one-shot HSE06 on r2SCAN+rVV10 orbitals and geometries run on isolated slab with 8 metal-atom layers built from bulk P42/nmc HfO2 in the (110) orientation, indexed in a 3.6 × 3.6 × 5.2 Å basis, double-sided H2O adsorption, 2 per side per 26 Å² cell (remark: the same calculation in r2SCAN+rVV10 missed its lab check; the bare film is only metastable; it may have no barrier to the lower form; only metastable) finished: mean H2O uptake energy per molecule, relative to the adsorbate-free film (negative if downhill) = -1.489 eV
r2SCAN+rVV10 run on a free-standing (010) film of 6 cation layers cut from antipolar orthorhombic (Pbca) ZrO2, indexed on a 10.1 × 5.3 × 5.1 Å cell, with 2 HF taken up on each face per 51 Å² cell (remark: not checked against measurements; the bare film is only metastable) finished: mean HF uptake energy per molecule, relative to the adsorbate-free film (negative if downhill) = -2.746 eV